DFT results

K₃NpO₄(OH)₂·2H₂O (space group P2₁/c) | r²SCAN | Vzz(Np) -64.8 ×10²¹ V/m² | Np quadrupolar asymmetry parameter ηQ 0.61